Computed values

ZrHfO₄ (Pc), defect pair of Hf-site Si and interstitial O, polar orthorhombic phase, Hf and Zr in alternate (001) planes, charge +1, spin 1/2, about C1 symmetry, nucleus: Zr with 7 O at 2.03 to 2.31 Å, 2.91 Å from the atom with the most spin
functional: HSE
remark: this charge is never the stable one; the isotropic part is numerically unsure by about 3 MHz; the isotropic part lacks core polarization
zirconium-91 principal hyperfine coupling (smallest in magnitude): -0.67 MHz
intermediate-magnitude principal value of the ⁹¹Zr hyperfine tensor: -0.76 MHz
largest-magnitude principal value of the ⁹¹Zr hyperfine tensor: -6.09 MHz